formula  symmetry  case  theory  remark  result
AlRh2Si2  No. 12  -  r2SCAN meta-GGA  -  mean atomic volume 14.4 A^3/atom
Sr2HgO2Br2  C2/m  -  DFT (PBEsol)  -  mean atomic volume 22.8 A^3/atom
Sn2ZnMgSe3Te  No. 8  -  HSE06 hybrid DFT  doubtful: the cell and its end members may not have kept one structure  ΔH_mix relative to Mg2Sn2Se3Te (Cm) and Zn2Sn2Se3Te (Cm) 3.313 meV per atom
LuRb3BrCl5  No. 1  -  r2SCAN meta-GGA  -  average Br nearest-neighbor distance 2.785 angstrom
AuBr3  No. 2  -  DD-RSH-CAM  -  computed E_g 2.12 eV
Ag2LaCa  No. 225  -  r2SCAN meta-GGA  without LO-TO splitting  ω_max(Γ) 165 cm^-1
Ag2GeMoN4  No. 82  -  RPA@r2SCAN  -  enthalpy of formation 0.25 eV atom⁻¹
ThSrCl6  No. 148  under +2.25% shear between [11-20] and [0001]  r2SCAN+D4  without LO-TO splitting  ω_max(Γ) 304 cm^-1
α-GeS  -  under +4.5% shear between [010] and [100]  rVV10  -  strain energy E_s 2.212 meV per atom; shear component of the stress tensor 0.723 GPa
MnTe  No. 36  uniaxially strained by +0.8% along [100]  DFT (PBEsol)  -  magnetic moment per atom 0.00 μB per atom
Ag4BC  P4/mmm  -  r2SCAN+rVV10  doubtful: it includes the strain energy of another functional's geometry  ΔH_mix relative to Ag2B (Fm-3m) and Ag2C (Fm-3m) -4.010 meV per atom
Be4ZrTi  Immm  +1% biaxial strain in the (001) plane, other dimensions held  DFT (PBEsol)  without LO-TO splitting  ω_max(Γ) 629 cm^-1